{"compound": "amorphous InGaZnO4 (a-InGaZnO4)", "system": "O atom (of those within 4 Å) whose 1s level changes most at interstitial H (charge -1)", "method": "HSE06 ΔSCF on r²SCAN geometries", "remark": "not checked against measurements; a learned potential made the glass; some sites aren't minima in HSE06; some sites include a lasting rearrangement of the glass; most sites probably have a lower form", "site-to-site variation (1σ) in the O 1s core-level shift across 66 sites [eV]": 0.46}
{"compound": "amorphous indium zinc oxide with an atomic In:Zn ratio of 5:1", "system": "O atom (of those within 4 Å) whose 1s level changes most at interstitial H (charge -1)", "method": "r²SCAN ΔSCF", "remark": "not checked against measurements; a learned potential made the glass; some sites aren't minima in HSE06; some sites include a lasting rearrangement of the glass; most sites probably have a lower form", "site-to-site variation (1σ) in the O 1s core-level shift across 30 sites [eV]": 0.31}
{"compound": "a-In–Ga–Zn–O with cation ratio In:Ga:Zn = 3:1:1", "system": "hydroxyl's O at interstitial H (charge +1)", "method": "r²SCAN ΔSCF", "remark": "a learned potential made the glass; some sites aren't minima in HSE06; some sites include a lasting rearrangement of the glass", "site-to-site variation (1σ) in the O 1s core-level shift across 32 sites [eV]": 0.36}
{"compound": "a-In–Ga–Zn–O with cation ratio In:Ga:Zn = 5:1:3", "system": "hydroxyl's O at interstitial H (charge -1; with two electrons trapped on metals)", "method": "LAK ΔSCF on r²SCAN geometries", "remark": "a learned potential made the glass; most sites may ionize in a larger cell; some sites aren't minima in HSE06; most sites include a lasting rearrangement of the glass; most sites are probably less stable than at charge +1", "site-to-site variation (1σ) in the O 1s core-level shift across 26 sites [eV]": 0.45}